First-principles data

ωB97M-V//r²SCAN+rVV10 gives the etch step *InF + F2(g) → *InF-F + F (on 1 P) (F2 splitting its F-F bond; once the site has reacted with 1 F2) on pristine InP(110) surface (1.47 nm^2 surface supercell) (remark: not checked against measurements) a reaction energy ΔEr from the isolated reactants to the product of -5.95 eV.

RPBE//rev-vdW-DF2 gives Ru(C2H4)(a) → Ru(a) + C2H4(a) on the (0001) face of ruthenium (remark: this method puts whole depositions too far uphill) an energy change of the surface reaction, each species adsorbed on its own of 0.02 eV.